{"formula": "SiN(ads) on Si-terminated WSi2(112), tetragonal phase", "xc": "optB88-vdW//rev-vdW-DF2", "remark": "the same calculation in rev-vdW-DF2 missed its lab check; the surface itself rearranges", "formation energy (against NH3(g), SiH4(g) and H2(g)) [eV]": -0.32}
{"formula": "gas-phase dissociative electron attachment e⁻ + GaMe(OEt) → Ga(OEt) + CH3⁻", "xc": "CCSD(T)//ωB97X-D3(BJ)", "remark": "not checked against measurements", "thermochemical threshold energy at 0 K [eV]": 0.82}